Calculated properties

* MgCaGe (Pnma): HSE theoretical electronic band gap 0.30 eV